DFT results

We ran HSE06+D3(BJ) on an interstitial H defect in the near-interface region of an amorphous Al<sub>2</sub>O<sub>3</sub>/monolayer WSe<sub>2</sub> stack (0.4 Å into the monolayer WSe2 from interface 2, bonded to 1 O at charge +1, bonded to 1 Al at charge -1) (remark: one site in one model; a metastable level; includes a wider rearrangement of the stack; not converged with the cell's size; a charge may be bound only by the small cell; this method missed its lab check; includes rebonding) and found that its vertical 0→-1 CTL above the VBM of 1L WSe<sub>2</sub> is 1.42 eV, its Franck-Condon relaxation energy in charge state -1 after the vertical transition from 0 is 1.36 eV and its offset ΔQ of the potential energy minima in the configuration coordinate diagram, 0/-1 is 8.4 amu^½ Å.